When YAlO3 (perovskite, Pnma) is measured, the formation enthalpy is -1813.4 kJ/mol, or -3.7589 eV/atom (298 K). At the r2SCAN meta-GGA level, yttrium orthoaluminate (YAlO3) (P63cm, no. 185) shows an E_f of -3.54 eV per atom.
According to r2SCAN meta-GGA, Sr2Y2Cu5Al (R3m, no. 160) has a calculated density of 4.84 g/cm3, an E_compound − E_competing phases of 32 meV/atom, a cohesive energy of the solid of 3.71 eV per atom and a Fermi-level density of states of 0.57 per eV per atom.
According to r²SCAN+rVV10, a neutral Te vacancy in Tm2SbTe3 (P-4m2) (Te-rich) has an E_form of 0.49 eV.
According to r2SCAN meta-GGA, Sc12Co6Sn (Im-3, no. 204) has a calculated density of 4.64 g/cm3, an E_compound − E_competing phases of 37 meV/atom, a cohesive energy of the solid of 4.47 eV per atom and a Fermi-level density of states of 0.41 per eV per atom.